formula	space group	case	functional	result
dimorphite (tetraarsenic trisulfide)	-	P = 1 GPa	PBE0	calculated minimum direct band gap 3.337 eV
Al1 Br4 Ga3 S4	Cm	with the lattice vectors of AlGa3S4I4	evGW@r²SCAN	calculated minimum direct band gap 5.343 eV
K1 Li1 S2 Zn1	I-4m2	-	PBEsol0	calculated minimum direct band gap 4.370 eV
Al1 Ga1 N2	P3m1	-2.4% [0001] uniaxial strain	PBEsol	calculated minimum direct band gap 2.915 eV
Ga4Al4P5As3	Pmm2	-	PBE0	calculated minimum direct band gap 2.848 eV; median photon energy of the optical transitions 5.972 eV
double perovskite MgLa2GeO6	-	(0001) in-plane biaxial strain of -1%	HSE06	calculated minimum direct band gap 6.256 eV; E(ε) − E(0) 2.875 meV per atom; mean in-plane stress σ_∥ (positive = tensile) -3.717 GPa
Hf1 O6 Pb1 Sr2	R3	-	HSE06	calculated minimum direct band gap 4.163 eV; direction-averaged hole mass m_h (harmonic mean) 1.040 m0
Hf3 N8 Si3	C2	(001) in-plane biaxial strain of +1%	HSE06@PBE	calculated minimum direct band gap 3.152 eV